Calculated properties

At the r²SCAN level, N migration by the interstitial mechanism in NbAl3 [I4/mmm] (at the highest saddle for diffusion in three dimensions, N next to 3 Al and 1 Nb) shows a nearest N–Al separation of 1.77 angstrom, a nearest N–Nb separation of 2.12 angstrom, a distance between the N atom and the closest Al site of the perfect lattice of 1.44 angstrom and a jump length λ of the nitrogen atom of 1.72 angstrom.